First-principles data

Compound & System & Functional & Remark & ⁶⁷Zn quadrupolar coupling constant C_Q [MHz] & EFG asymmetry parameter η \\
\hline
non-crystalline InGaZnO4 formed by cooling at 3 kelvin per picosecond & Zn atom (bonded to 4 O; 3.43 Å from the defect) at an O vacancy (charge +2; the missing O was bonded to 2 In and 1 Ga; nearest metals In at 2.5 Å, In at 2.6 Å, Ga at 2.6 Å, Ga at 3.2 Å and Zn at 3.2 Å) & r2SCAN & such values missed their lab check; a learned potential made the glass; the sign means little, as η is near 1 & 20.9 & 0.92 \\